First-principles data

compound  symmetry  system  theory  remark  result
cubic diamond (C)  -  oxygen–vacancy pair, charge +1, spin 1/2, about Cs symmetry, nucleus: C with 4 C at 1.53 to 1.55 Å, 2.42 Å from the atom with the most spin, mean of 2 alike, the higher in isotropic coupling's size of 2 such  HSE  may be spin-contaminated  A_iso(¹³C) 30.6 MHz; dipolar ¹³C hyperfine coupling constant T (A∥ = a_iso + 2T) 4.76 MHz; net spin within the atom's Voronoi cell 0.037 electrons; site-projected net spin of s character (PAW sphere) 0.005 electrons; p-projected spin magnetization within the atom's PAW sphere 0.024 electrons
4H-SiC  P63mc, #186  defect pair of a boron dopant on a carbon site and a germanium dopant on a silicon site, 4H polytype, charge 0, spin 1/2, on the hexagonal site of Si and the quasi-cubic site of C, about C1 symmetry, nucleus: C with 4 Si at 1.89 Å, 6.2 Å from the atom with the most spin  DD-PBE0 on HSE06 geometries  -  A_iso(¹³C) 5.09 MHz; dipolar ¹³C hyperfine coupling constant T (A∥ = a_iso + 2T) 6.96 MHz; net spin within the atom's Voronoi cell 0.060 electrons